When a Ta atom occupying a Zn lattice site in ordered Mg0.125Zn0.875Se (space group F-43m, cubic) (atomically ordered alloy, substitution at the 4b Wyckoff site, 4 neighbouring Se atoms, average site–Se distance 2.47 Å) is calculated with r²SCAN with HSE06 band edges, the zero phonon line (electron capture at charge +2) is 1.56 eV, the relaxation energy (electron capture at charge +2) is 0.26 eV, the mean phonon energy (electron capture at charge +2) is 23 meV, the lower bound on the Huang Rhys factor (electron capture at charge +2) is 11.2, the classical barrier to nonradiative capture (electron capture at charge +2) is 1.66 eV and the emission width at 300 K (electron capture at charge +2) is 0.28 eV.
We ran DFT (r2SCAN) on N substituting for O near the a-Al2O3/a-InGaZn4O7 interface (0.0 Å into the amorphous Al2O3 from interface 1, at a site bonded to 2 Al + 2 Zn, Fermi level at the VBM of amorphous InGaZn4O7, against N2 molecules and O2 molecules) (remark: one site in one model; a lower electronic state wasn't relaxed; includes a wider rearrangement of the stack; not checked against measurements) and found that its formation energy (charge +3) is 3.83 eV.
We ran ωB97M(2)//PBE0-D3(BJ) on gaseous Co(CO)3(NO) and found that its energy of the triplet relative to the broken-symmetry singlet is 185.9 kJ/mol.
We ran HSE06 on r²SCAN+rVV10 geometries on zinc blende GaN with Sr on 12.5% of the cation sites and Sn on 12.5% of the cation sites (stress-free, one quasi-random Ga36Sr6Sn6N48 cell) (remark: not checked against measurements) and found that its highest filled level relative to the wurtzite phase's (aligned at the anions) is -0.26 eV and its lowest empty level relative to the wurtzite phase's (aligned at the anions) is -0.03 eV.
When SiH3CH3* → SiH2CH3* + H* on Si-terminated PtSi(011) (b < a < c) with 7.6 F nm⁻² preadsorbed (slab area 1.58 × 10⁻¹⁴ cm² per cell) is calculated with optB88-vdW//rev-vdW-DF2 (remark: the same calculation in rev-vdW-DF2 missed its lab check on clean surfaces' barriers; the layer has a lower arrangement that the search missed; the saddle has no imaginary mode on a rigid slab; the surface itself rearranges; counts from the reactant's rearranged layer; the top may be too high, as its layer is in a higher form than the reactant's; may include a further rebuilding of the surface; it binds differently on the clean surface), the energy of the transition state less that on the clean surface, both relative to the gas is 0.12 eV.
When InMe3 adsorbed on AlN(10-10), with one OH on each top Al and one H on each top N (intact molecule, surface coverage 1.08 nm^-2) is calculated with HSE06-D3//r²SCAN+rVV10 (remark: not checked against measurements; the surface is metastable, as it has a lower form), the adsorption energy (negative if bound) is -1.04 eV.
When an O atom (bonded to 1 Ga and 2 Zn; 3.03 Å from the defect) at an O vacancy holding two H (charge 0; as two H on metals; the missing O was bonded to 1 Ga and 3 Zn; nearest metals Zn at 2.0 Å, Ga at 2.2 Å, Zn at 2.3 Å, Zn at 2.3 Å and Ga at 3.3 Å) in amorphous gallium zinc oxide with an atomic Ga:Zn ratio of 1:2 is calculated with HSE06 on r²SCAN geometries (remark: such values missed their lab check; a learned potential made the glass), the quadrupole coupling C_Q of ¹⁷O is 5.78 MHz.
We ran rev-vdW-DF2 on the reaction 1/3 [CuCl]3(g) + 1/6 (CH3)3CNH2(g) → Cu(s) + 1/6 CH3CCH(g) + 1/6 HCN(g) + HCl(g) (remark: this method missed its lab check, putting depositions too far uphill) and found that its electronic reaction energy is 0.67 eV, its reaction free energy with each gas at 1 bar (200 °C) is 0.03 eV, its reaction free energy with each gas at 1 bar (300 °C) is -0.08 eV and its reaction free energy with each gas at 1 bar (400 °C) is -0.19 eV.
We ran rev-vdW-DF2 on a 6-atom Nb cluster on CH3-terminated Si(111), with one CH3 per top-layer Si atom (lowest-energy isomer identified, without surface reaction) (remark: the same calculation in r2SCAN+rVV10 missed its lab check; an atom lies within the surface; may include a change of the surface itself; includes the cost of raising sunken adatoms to the surface; rests on an intact structure that is metastable against reacting with the surface) and found that its binding energy per atom against isolated adatoms (positive if bound) is 1.28 eV and its energy to detach one atom as an isolated adatom is 2.34 eV.
When Ca/Ge co-doped rocksalt AlN with 25% Ca and 25% Ge on the cation sites (zero stress, one Al24Ca12Ge12N48 special quasirandom structure (SQS)) is calculated with HSE06 on r²SCAN+rVV10 geometries (remark: not checked against measurements), the highest filled level relative to the wurtzite phase's (aligned at the anions) is -0.27 eV and the lowest empty level relative to the wurtzite phase's (aligned at the anions) is 0.24 eV.
When the surface reaction Al(N(CH3)2)Cl2(ads) → Al(N(CH3)2)Cl(ads) + Cl(ads) on RuAl(110) with Al/Ru termination is calculated with RPBE//rev-vdW-DF2 (remark: this method puts whole depositions too far uphill), the reaction energy (each species adsorbed separately) is -0.03 eV.
When acid hydrolysis of the Si–O bond in the SiO2 cluster model Si(OH)3-OSiH3 by aqueous H3O⁺ (4 extra explicit H2O, [etchant] = 1 M, associative pathway) is calculated with r²SCAN-D4/SMD//B3LYP-D4 (remark: this method missed its lab check; in ωB97M-V/SMD it lies below a neighboring minimum, so is no barrier from that side; probably too high, as the hydronium must stay beside the bond), the Gibbs energy of the first transition state relative to the separated reactants (Si-O forms, 25 °C) is 61.0 kJ/mol and the Gibbs energy of the second transition state relative to the separated reactants (H transfer, 25 °C) is 73.8 kJ/mol.
When the reaction SiH3CH3* → CH3* + SiH3* on Si-terminated MnP-type RhSi(011) (axes b < a < c) precovered with 8.8 Cl per nm² (slab area 1.58 × 10⁻¹⁴ cm² per cell) is calculated with harmonic transition-state theory on RPBE//rev-vdW-DF2 (remark: the saddle has no imaginary mode on a rigid slab), the log10 of the backward rate constant in s⁻¹ (300 °C, per site at unit coverages) is 3.2 and the log10 of the reaction probability per collision from the gas (300 °C, if the layer doesn't block it) is -24.3.
When a slab model of the orthorhombic Pca21 Hf0.5Zr0.5O2 (101) surface (free-standing, 8 cation layers) (polar axis along c, alternating Hf/Zr layers, 1 extra O per 37 Å² on each face, bound as peroxide) is calculated with r²SCAN+rVV10 (remark: the same calculation in HSE06 missed its lab check; it may have no barrier to the lower form; only metastable; the k-mesh can miss a band edge), the ionisation energy (from the bulk band edge, polarization's positive face) is 6.29 eV and the ionisation energy (from the bulk band edge, polarization's negative face) is 8.51 eV.
When the band of the O-H stretch of OH bonded to Hf (the 2nd highest in wavenumber of 3 such; one mode per cell) at the reacting site before the step Hf-O-H* + ZnEt2 → Hf-O-ZnEt* + C2H6 (earlier: HfCl4 binds at O-H and loses Cl as HCl, then H2O replaces the grafted group's Cl with OH, releasing HCl (three times)) on α-cristobalite SiO2(101) surface with 4.9 single silanol groups per nm² (computational cell 1.6 nm² in area) is calculated with DFT (PBEsol), the mean length of the stretching bonds is 0.969 Å.
When a Tc atom occupying a Ti lattice site in rutile titanium dioxide (charge +2, spin 1/2, about C2 symmetry, nucleus: O with 3 Ti at 1.87 to 2.00 Å, 4.6 Å from the atom with the most spin, mean of 4 alike) is calculated with PBEsol on HSE06 geometries, the isotropic ¹⁷O hyperfine coupling a is -1.14 MHz, the axial ¹⁷O hyperfine coupling b (A∥ = a + 2b) is -0.47 MHz, the quadrupole coupling eQVzz/h of ¹⁷O is 1.05 MHz and the net spin on the atom (in its Voronoi cell) is 0.002 electrons.